DFT results

Q: What does r2SCAN+rVV10 give for an ultrathin sheet of HfVS4 (hafnium vanadium sulfide) (#13) (2-layer slab)?
A: The vacuum work function is 6.13 eV.

Q: What does DFT-PBE give for a (100)-oriented surface of ordered Hf0.6Ti0.4N (#12) (9.1 Å slab)?
A: The vacuum work function is 4.10 eV.

Task: estimate the DFT-PBE result for a (100)-oriented surface of PtNiGe2 (platinum nickel germanide) (#31) (3.6 Å slab).
Answer: vacuum work function 4.91 eV

Q: What does PBE+D3(BJ) give for a (100)-oriented surface of Ga2AlAsSb2 (#119) (8.0 Å slab)?
A: The vacuum work function is 4.40 eV.

Q: What does DFT-PBE give for a (11-20)-oriented surface of AgCuAl intermetallic (#160) (5.7 Å slab)?
A: The vacuum work function is 4.10 eV.

Q: What does DFT-PBEsol give for a (110)-oriented surface of TiNbGe4 (titanium niobium germanide) (#22) (6.6 Å slab)?
A: The vacuum work function is 4.50 eV.

Task: estimate the DFT-PBEsol result for a (100)-oriented surface of Cu3Al2 intermetallic (#12) (3.5 Å slab).
Answer: vacuum work function 4.32 eV

Task: estimate the DFT-r2SCAN result for a (101)-oriented surface of Ta2Si (tantalum silicide) (#140) (5.9 Å slab).
Answer: vacuum work function 3.91 eV

Task: estimate the DFT (LDA) result for the (001) surface of TaNbW2 (C2/c) (9.2 Å film).
Answer: vacuum work function 4.54 eV

Task: estimate the DFT-PBEsol result for the (100) surface of Ag2CuSn (Pmn21) (9.2 Å film).
Answer: vacuum work function 4.59 eV

Q: What does DFT-r2SCAN give for a (100)-oriented surface of ε-Au3In (7.1 Å slab)?
A: The vacuum work function is 4.75 eV.

Q: What does DFT-PBE give for a (11-20)-oriented surface of Mo3CrN4 (molybdenum chromium nitride) (#187) (4.2 Å slab) (remark: doubtful)?
A: The vacuum work function is 4.09 eV.

Task: estimate the PW91 result for a (101)-oriented surface of MnSi2 (manganese silicide) (#140) (7.2 Å slab) (remark: doubtful).
Answer: vacuum work function 4.69 eV

Q: What does DFT-r2SCAN give for a (001)-oriented surface of HfTa2Si6 (hafnium tantalum silicide) (#21) (19.9 Å slab)?
A: The vacuum work function is 4.14 eV.

Task: estimate the DFT-PBE result for a (001)-oriented surface of TaNb2CN2 (#71) (14.2 Å slab).
Answer: vacuum work function 3.36 eV

Task: estimate the DFT (LDA) result for an ultrathin sheet of MnGa2S4 (manganese gallium sulfide) (#160) (thickness 1 layer) (remark: doubtful).
Answer: vacuum work function 5.72 eV